Simulation summary

tetragonal MoCo8 (space group I4/mmm) | EAM (force field) (remark: doubtful: it relaxed to a cell whose proportions differ from the given one's by over 8%) | frequency of the lowest Γ-point optical mode (negative values denote imaginary frequencies): 122.4 cm-1